DFT results

trigonal LiYSeTe (P3m1, trigonal) by r²SCAN+rVV10 → computed smallest direct gap 2.870 eV
cubic CaTiF6 (Fm-3m, cubic) by r²SCAN+rVV10+SOC → computed smallest direct gap 5.385 eV